First-principles data

strontium carbonate in #160 by BEEF-vdW -> enthalpy of formation -2.35 eV per atom; vs expt.: SrCO3 (strontianite, Pnma): formation enthalpy -1218.7 kJ/mol (298 K)
CdSnO3 in P21/m by r2SCAN+D3(BJ) (remark: without LO-TO splitting) -> highest-frequency Γ mode without LO–TO splitting 689 cm^-1
Rb2KInBr4 in P2/m, +2% uniaxial strain along [001], other dimensions held by PBEsol -> energy difference ΔE with respect to the unstrained lattice 1.136 meV per atom, σ (uniaxial, tension positive) 0.477 GPa
Ba4ZnCd in Cmmm by r²SCAN -> distance from Ba to its farthest first-shell neighbor 4.224 Å
Rb2CaCl2Br2 in #139 by LDA (remark: doubtful: it includes the strain energy of another functional's geometry) -> enthalpy of formation -2.26 eV per atom
ZrNbP in #139 by r²SCAN (remark: without LO-TO splitting) -> highest-frequency Γ mode without LO–TO splitting 328 cm^-1
Ti2PtNiGe2 in #160, +1% uniaxial strain along [0001] by PBEsol -> lowest q = 0 optical phonon frequency ν_opt (minus sign if imaginary) 110.2 cm^-1
Zr2Ni4ZnAl in #164 by HSEsol -> V/N 14.0 Å³/atom
Pd3Ag2AuO6 in #10 by LDA -> V/N 13.0 Å³/atom
Bi2TaNbO8 in #5 by PBEsol -> low-frequency dielectric constant 48.3
CsNaAg2Se2 in #164 by PBEsol (remark: without LO-TO splitting) -> highest-frequency Γ mode without LO–TO splitting 173 cm^-1
Y2In2AlN5 in #166 by HSE06 -> calculated energy band gap 2.48 eV